{"compound": "orthorhombic-I zirconium dioxide", "space_group": "Pbca, No. 61", "system": "(121) facet, top layer O, then 4 O, from the bulk band edges", "method": "r2SCAN", "EA [eV]": 3.11, "expt.": "ZrO2 (phase not stated): electron affinity = 2.4 eV"}
{"compound": "CaCdSn₂Se₄", "space_group": "P2/m, No. 10", "system": "point defect La_Ca, growth conditions giving the lowest defect formation energy", "method": "r2SCAN+rVV10 with HSE06 band edges", "E_f(q = +1, EF = E_VBM) [eV]": -0.04, "E_f(q = 0, EF = E_VBM) [eV]": 0.24}
{"compound": "Sr₃MgPtO₆", "space_group": "R3̄c, No. 167", "system": "point defect Mg_Pt", "method": "r2SCAN with HSE06 band edges", "remark": "further charges may be stable", "number of unpaired spins in charge state 0": 0.00, "number of unpaired spins in charge state -1": 1, "number of unpaired spins in charge state -2": 0.00}
{"compound": "rhombohedral Al4C3", "system": "praseodymium atom occupying an aluminum lattice site, Wyckoff 6c, x = 0, y = 0, z = 0.29", "method": "r2SCAN with HSE06 band edges", "remark": "4f levels left out", "(+1/0) donor level above the valence band [eV]": 0.38, "(+1/0) donor level below the conduction band [eV]": 1.78}
{"compound": "ordered inverse spinel zinc orthostannate", "space_group": "P4₁22, No. 91", "system": "point defect Sn_Zn, Wyckoff site 4a, x = 0, y = 0.22, z = 0", "method": "r2SCAN with HSE06 band edges", "remark": "further charges may be stable", "(+2/+1) double donor level above the valence band [eV]": 3.15, "(+2/+1) double donor level below the conduction band [eV]": 0.11, "(+1/0) donor level above the valence band [eV]": 3.23, "(+1/0) donor level below the conduction band [eV]": 0.03}
{"compound": "BaMgF₄ (barium magnesium fluoride)", "space_group": "Cmc2₁, No. 36", "system": "point defect O_F, Wyckoff site 4a, x = 0, y = 0.48, z = 0.35", "method": "r2SCAN with HSE06 band edges", "photoluminescence linewidth at room temperature for recombination of a conduction-band electron with the defect in charge state 0 [eV]": 0.82}
{"compound": "InGaO₃", "space_group": "R3̄, No. 148", "system": "point defect Sn_In", "method": "r2SCAN with HSE06 band edges", "(+1/0) donor level above the valence band [eV]": 3.40, "(+1/0) donor level below the conduction band [eV]": 0.02}
{"compound": "La3CuSnSe7", "space_group": "P63", "system": "interstitial H, in the growth that favours it most", "method": "r2SCAN+rVV10 with HSE06 band edges", "remark": "further charges may be stable", "defect formation energy E^f for a mid-gap Fermi level [eV]": 1.88}